{"compound": "Ag2Rh5", "space_group": "I4/mmm", "system": "uniaxial strain ∥ [001]: +3%", "method": "DFT-r2SCAN", "DOS near EF (about ±0.2 eV) [states/eV per atom]": 1.119, "elastic strain energy [meV atom⁻¹]": 7.060, "uniaxial stress (tension positive) [GPa]": 5.087}
{"compound": "NbZn2Ga", "space_group": "P4/mmm", "system": "uniaxial strain ∥ [100]: -0.75%", "method": "BEEF-vdW", "atomic volume [Å^3/atom]": 15}
{"compound": "SbSeCl", "space_group": "C2/m", "system": "+3% biaxial strain in the (100) plane, other dimensions held", "method": "HSE06+D3", "frequency of the lowest Γ-point optical mode (negative values denote imaginary frequencies) [cm-1]": -74.81}
{"compound": "Sr2CdO3", "space_group": "Imm2", "method": "DFT-r2SCAN", "atomic volume [Å^3/atom]": 16}
{"compound": "HfTiSi2", "space_group": "Amm2", "method": "r2SCAN+SOC", "formation energy per atom [eV/atom]": -0.8}
{"compound": "MgCdZn3Se5", "space_group": "Imm2", "method": "PBEsol0", "theoretical band-gap energy [eV]": 2.8}
{"compound": "Lu3As2S", "space_group": "P-3m1", "system": "cell parameters taken from Sc3As2S", "method": "DFT-HSE06", "DOS near EF (about ±0.2 eV) [states/eV per atom]": 0.189}
{"compound": "TaW2MoCo2", "space_group": "Fmm2", "system": "cell parameters taken from TaNb2MoCo2", "method": "GAM", "DOS near EF (about ±0.2 eV) [states/eV per atom]": 0.995}
{"compound": "Al2SiS", "space_group": "I-42d", "method": "PET-OMAD-S (machine-learned potential)", "remark": "without LO-TO splitting", "ω_max(Γ) [cm-1]": 475}
{"compound": "NbSi", "space_group": "Cmcm", "method": "DFT-HSE06", "DOS near EF (about ±0.2 eV) [states/eV per atom]": 0.426, "mean Fermi speed [10⁵ m/s]": 6.404}
{"compound": "CoCuPd8", "space_group": "Cmmm", "method": "DFT-PBEsol", "frequency of the lowest Γ-point optical mode (negative values denote imaginary frequencies) [cm-1]": 88.52}
{"compound": "CdMg2Cu2", "space_group": "I4/mmm", "method": "MACE-MPA-0 (machine-learned potential)", "formation energy per atom [eV/atom]": 0.1}